Computed values

| Formula | Space group | Case | Functional | Remark | Top optical phonon [cm-1] |
|---|---|---|---|---|---|
| intermetallic TiTaCr4 | F-43m, no. 216 | +1% biaxial strain in the (110) plane | MACE-MPA-0 (machine-learned potential) | without LO-TO splitting | 299 |
| ScAlTe3 (scandium aluminum telluride) | P21/m, no. 11 | - | r2SCAN meta-GGA | without LO-TO splitting | 387 |
| intermetallic NiIn2 | I4/mcm, no. 140 | on the lattice of IrIn2 | HSE06 hybrid DFT | without LO-TO splitting | 176 |
| In2Al2As3Bi | R3m, no. 160 | - | PET-MAD-S 1.6 (machine-learned potential) | without LO-TO splitting | 367 |
| HSF | P212121 | - | PET-OMat-S+D3(BJ) (machine-learned potential) | without LO-TO splitting | 2560 |
| Sr4BiTe2Br | I4/mmm, no. 139 | - | GAM | without LO-TO splitting | 112 |
| InAsO4 | I41/a, no. 88 | on the lattice of BiAsO4 | r2SCAN meta-GGA | without LO-TO splitting | 709 |
| AgIn4Sb (silver indium antimonide) | C2/m, no. 12 | - | DFT (PBEsol) | without LO-TO splitting | 132 |
| LuAlO3 (lutetium aluminum oxide) | R32, no. 155 | - | r2SCAN meta-GGA | without LO-TO splitting | 712 |
| L12 CrPd3 | - | - | SevenNet-l3i5 (machine-learned potential) | not the ground state; without LO-TO splitting | 210 |
| Ga2AlPAs2 | I-4m2 | - | DFT (PBEsol) | without LO-TO splitting | 384 |
| Hg3ZnS3Se | P3m1, no. 156 | - | r2SCAN meta-GGA | without LO-TO splitting | 317 |